| crystal | symmetry | system | method | result |
|---|---|---|---|---|
| Cu | No. 225 | interstitial O paired with Ti substituting for Cu, 108-site supercell, pair separation 4.12 Å, 1 common host neighbor, O coordinated by 6 Cu | r²SCAN | change in the relaxation volume on pairing -0.1 Å³; largest displacement of a host atom 0.22 Å; Bader charge of Ti 1.39 e; shortest Ti-Cu distance 2.50 Å; displacement of Ti off the lattice site 0.05 Å; Bader charge of O -1.15 e |
| Al | No. 225 | interstitial O paired with Co substituting for Al, 108-site supercell, pair separation 4.41 Å, 1 common host neighbor, O coordinated by 4 Al | r²SCAN | change in the relaxation volume on pairing 0.9 Å³; largest displacement of a host atom 0.20 Å; Bader charge of Co -1.27 e; shortest Co-Al distance 2.67 Å; displacement of Co off the lattice site 0.09 Å; Bader charge of O -1.85 e |